When a T-phase (P42/nmc) Hf₀.₅Zr₀.₅O₂ (001) film with 6 layers of metal ions and vacuum on both sides (indexing basis (a, b, c) = (3.6, 3.6, 5.2) Å, interleaved Hf and Zr planes, ε_∥ = -1.5% (biaxial), both faces bare) is calculated with LDA on r2SCAN+rVV10 geometries (remark: not checked against measurements; it may have no barrier to the lower form; only metastable), the surface energy per unit area (mean of both faces, relative to the equally strained crystal) is 1.7 J m⁻², the ΔE vs. unstrained bulk m-phase (P21/c) is 519.6 meV per cation and the magnitude of the vacuum-level step across the film is 0.00 eV.
We ran one-shot HSE06 on r2SCAN+rVV10 orbitals and geometries on an isolated slab with 5 metal-atom layers built from bulk antipolar Pbca HfO₂ in the (211) orientation (hkl in the 10.0 × 5.2 × 5.0 Å cell setting, NH-for-O substitution at 4 per 89 Å² on each face) (remark: not checked against measurements) and found that its surface energy per unit area (mean of both faces, relative to the crystal and free NH3 and H2O at 0 K) is 1.9 J m⁻², its energy with respect to the bulk monoclinic (P21/c) phase and isolated NH₃ and H₂O molecules at 0 K is 598.3 meV per cation, its energy of the parent bulk crystal relative to the bulk monoclinic (P21/c) phase is 56.9 meV per cation and its energy of reaction of the bare film with NH₃ to release H₂O, per O replaced by NH (exothermic if negative) is 0.978 eV.
When a free-standing (101) film of 6 cation layers cut from tetragonal (P42/nmc) ZrO2 (indexed on a 3.6 × 3.6 × 5.2 Å cell, with 2 H2O taken up on each face per 45 Å² cell) is calculated with r2SCAN on r2SCAN+rVV10 geometries (remark: the same calculation in r2SCAN+rVV10 missed its lab check), the surface energy per unit area (mean of both faces, relative to the crystal and free H2O at 0 K) is 0.3 J m⁻² and the binding energy per adsorbed H₂O relative to the pristine film (negative for favorable binding) is -1.367 eV.
When the 8-cation-layer rutile (P42/mnm) GeO₂(110) slab in vacuum (clean surface) is calculated with one-shot HSE06 on r2SCAN+rVV10 orbitals and geometries (remark: not checked against measurements), the surface energy per unit area (mean of both faces) is 1.1 J m⁻² and the E − E_bulk(rutile, P42/mnm) is 148.2 meV per cation.
We ran one-shot HSE06 on r2SCAN+rVV10 orbitals and geometries on a free-standing (110) film of 10 cation layers cut from rock salt (Fm-3m) ZnO (2×2 cell, with 3 H2O taken up on each face per 51 Å² cell) (remark: the same calculation in r2SCAN+rVV10 missed its lab check) and found that its surface energy per unit area (mean of both faces, relative to the crystal and free H2O at 0 K) is 0.0 J m⁻² and its binding energy per adsorbed H₂O relative to the pristine film (negative for favorable binding) is -1.754 eV.